Calculated properties

Task: estimate the HSE06 (partly with r2SCAN force constants) + T-matrix result for Y on Ga's site in zinc-blende GaAs (space group F-43m) (neutral) (remark: not checked against measurements; from a small supercell, whose images affect the defect strongly).
Answer: frequency of resonant phonon scattering 1.5 THz

Task: estimate the HSE06 (partly with r2SCAN force constants) + T-matrix result for a substitutional Cu dopant in cubic diamond (carbon) (uncharged, 3 unpaired e⁻) (remark: not checked against measurements; leaves out scattering by the defect's spin or reorientation; from a small supercell, whose images affect the defect strongly).
Answer: frequency of resonant phonon scattering 7.1 THz

Q: What does HSE06 (partly with r2SCAN force constants) + T-matrix give for Gd at the C position in 3C-silicon carbide (space group F-43m, no. 216) (net charge +3, off-centre Gd in the optimised geometry) (remark: not checked against measurements; the defect's scattering is probably a little low; a weak resonance can come from the cell's size; from a small supercell, whose images affect the defect strongly)?
A: The frequency of resonant phonon scattering is 1.9 THz.

Task: estimate the HSE06 (partly with r2SCAN force constants) + T-matrix result for P at the B position in c-boron arsenide (+1 charge state with 1 unpaired e⁻) (remark: not checked against measurements; leaves out scattering by the defect's spin or reorientation; rough, as its electronic state depends on the k-points).
Answer: frequency of resonant phonon scattering 2.4 THz

Task: estimate the r2SCAN + T-matrix result for Mo on Al's site in wurtzite AlN (space group P63mc) (charge +1, 2 unpaired electrons) (remark: not checked against measurements; the defect's scattering is probably a little low; a weak resonance can come from the cell's size; leaves out scattering by the defect's spin or reorientation).
Answer: frequency of resonant phonon scattering 3.1 THz

Q: What does PBEsol (partly with r2SCAN force constants) + T-matrix give for As at the Si position in β-silicon nitride (space group P63/m, no. 176) (relaxed off-site As, interstitial–vacancy-like configuration, defect charge -1) (remark: not checked against measurements; the defect's scattering is probably a little low; a weak resonance can come from the cell's size; this method makes the pure crystal's conductivity far too high)?
A: The frequency of resonant phonon scattering is 4.0 THz.

Q: What does HSE06 (partly with r2SCAN force constants) + T-matrix give for Y at the Ge position in rutile germanium dioxide (space group P42/mnm, no. 136) (net charge -1 e) (remark: not checked against measurements; the defect's scattering is probably a little low; a weak resonance can come from the cell's size)?
A: The frequency of resonant phonon scattering is 1.6 THz.

Task: estimate the PBEsol (partly with r2SCAN force constants) + T-matrix result for Na at the Ga position in 3C-gallium phosphide (net charge -2 e) (remark: not checked against measurements; the defect's scattering is probably a little low; a weak resonance can come from the cell's size).
Answer: frequency of resonant phonon scattering 1.7 THz

Q: What does PBEsol (partly with r2SCAN force constants) + T-matrix give for La at the Zn position in ZnInGaO4 (indium gallium zinc oxide) (space group R3m, no. 160) (ordered structure, +1 charge state) (remark: not checked against measurements; the defect's scattering is probably a little low; a weak resonance can come from the cell's size; the real, disordered material conducts heat much less well)?
A: The frequency of resonant phonon scattering is 1.5 THz.

Task: estimate the PBEsol (partly with r2SCAN force constants) + T-matrix result for interstitial H in wurtzite GaN (space group P63mc) (charge +1) (remark: not checked against measurements; the defect's scattering is probably a little low; a weak resonance can come from the cell's size; rough, as an atom is too loosely held to be harmonic).
Answer: frequency of resonant phonon scattering 2.2 THz

Q: What does PBEsol (partly with r2SCAN force constants) + T-matrix give for P on B's site in BN (space group F-43m) (neutral) (remark: not checked against measurements; from a small supercell, whose images affect the defect strongly)?
A: The frequency of resonant phonon scattering is 7.8 THz.

Task: estimate the HSE06 (partly with r2SCAN force constants) + T-matrix result for Re at the Al position in alpha-alumina (defect charge +1, spin magnetic moment 3 μB) (remark: not checked against measurements; the defect's scattering is probably a little low; a weak resonance can come from the cell's size; leaves out scattering by the defect's spin or reorientation).
Answer: frequency of resonant phonon scattering 4.1 THz

Q: What does PBEsol (partly with r2SCAN force constants) + T-matrix give for Pb at the Ge position in zinc-blende GeSi (modeled as ordered, uncharged defect) (remark: not checked against measurements; the real, disordered material conducts heat much less well)?
A: The frequency of resonant phonon scattering is 1.7 THz.

Q: What does r2SCAN + T-matrix give for Zn on Si's site in diamond cubic Si (space group Fd-3m) (charge -2) (remark: not checked against measurements)?
A: The frequency of resonant phonon scattering is 3.0 THz.

Q: What does r2SCAN + T-matrix give for interstitial Si in diamond-cubic germanium (space group Fd-3m, no. 227) (neutral charge state) (remark: not checked against measurements)?
A: The frequency of resonant phonon scattering is 1.4 THz.

Q: What does HSE06 (partly with r2SCAN force constants) + T-matrix give for Pt at the Mg position in rock-salt magnesium oxide (uncharged, 2 unpaired e⁻) (remark: not checked against measurements; leaves out scattering by the defect's spin or reorientation)?
A: The frequency of resonant phonon scattering is 3.3 THz.

Task: estimate the PBEsol (partly with r2SCAN force constants) + T-matrix result for Be at the In position in zinc-blende indium arsenide (space group F-43m, no. 216) (net charge -1 e) (remark: not checked against measurements; the defect's scattering is probably a little low; a weak resonance can come from the cell's size; the host's gap nearly or wholly closes in this functional).
Answer: frequency of resonant phonon scattering 2.4 THz

Q: What does HSE06 (partly with r2SCAN force constants) + T-matrix give for N on P's site in zinc-blende AlP (space group F-43m) (neutral) (remark: not checked against measurements)?
A: The frequency of resonant phonon scattering is 6.5 THz.

Q: What does PBEsol (partly with r2SCAN force constants) + T-matrix give for interstitial Mg in zinc-blende aluminum arsenide (space group F-43m, no. 216) (net charge +2 e) (remark: not checked against measurements; the defect's scattering is probably a little low; a weak resonance can come from the cell's size)?
A: The frequency of resonant phonon scattering is 4.2 THz.

Task: estimate the PBEsol (partly with r2SCAN force constants) + T-matrix result for In at the Ga position in gallium antimonide-I (neutral charge state) (remark: not checked against measurements; the host's gap nearly or wholly closes in this functional).
Answer: frequency of resonant phonon scattering 1.2 THz